NbTeSeI2 (space group C2/m, monoclinic)
functional: r2SCAN+rVV10
χ (monolayer): 3.83 eV
layer thickness between outermost atomic planes: 4.81 Å
strain ε of the layer when freed from the bulk: 0.0 %
interlayer d-spacing of the bulk: 7.16 Å
shortest interlayer contact distance d_min: 4.10 Å

(001) Bi3AsS6 surface (space group P21/m, monoclinic), top layer S, then Bi, from the bulk band edges
functional: r2SCAN+rVV10
electron affinity (EA): 4.80 eV